Calculated properties

We ran DFT-r2SCAN on Si at the Σ5 (310)[001] symmetric tilt grain boundary in bcc Mo (substituting on the most compressed Mo site, one solute atom per 0.78 nm²) (remark: this method missed its lab check) and found that its energy of the segregated solute minus that of the solute on a substitutional site in bulk Mo is 0.04 eV.
We ran DD-r²SCAN on Li on Hf's site in monoclinic HfO2 [P21/c] (net spin 0 μB at charge -1 and 1 μB at charge -2, in a metastable form at charge -2) (remark: one charge is never the lowest (negative U)) and found that its transition level ε(2-/1-) measured from the VBM is 2.26 eV and its transition level ε(2-/1-) measured down from the CBM is 4.32 eV.